{"compound": "rhombohedral Al2InScN4", "space_group": "No. 166", "system": "at 7.5 GPa", "method": "DFT (r2SCAN)", "change in volume [%]": -2.991}
{"compound": "SrAuGe3", "space_group": "I4mm", "method": "hybrid DFT (HSE06)", "density of states within about 0.2 eV of the Fermi level [states/eV per atom]": 0.189}
{"compound": "In4GaP4Sb", "space_group": "R3m", "method": "DFT (LDA)", "energy of formation [eV/atom]": -0.2}
{"compound": "tetragonal SnZnRb2Te4", "space_group": "No. 121", "method": "PBE0", "remark": "without LO-TO splitting", "top optical phonon [cm-1]": 205}
{"compound": "monoclinic LiCsO2Cl", "space_group": "No. 8", "method": "LAK", "density of states within about 0.2 eV of the Fermi level [states/eV per atom]": 0.850}
{"compound": "tetragonal Pd6TaSb", "space_group": "No. 123", "method": "PET-OMAD-S (machine-learned potential)", "energy of formation [eV/atom]": -0.4}
{"compound": "Pd7Al", "space_group": "Fm-3m", "method": "PET-OMat-S (machine-learned potential)", "shear modulus (Hill average) [GPa]": 41.71, "Young's modulus (Hill average) [GPa]": 115.2, "elastic constant C11 [GPa]": 187.9, "elastic constant C12 [GPa]": 148.8, "elastic constant C44 [GPa]": 68.85, "Poisson's ratio (Hill average)": 0.381}
{"compound": "tetragonal ordered Ta0.75Nb1.25Mo", "space_group": "No. 139", "method": "r2SCAN+SOC", "density of states within about 0.4 eV of the Fermi level [states/eV per atom]": 0.920, "energy of mixing from Ta2Mo and Nb2Mo in the P4/mmm structure [meV/atom]": 3.256}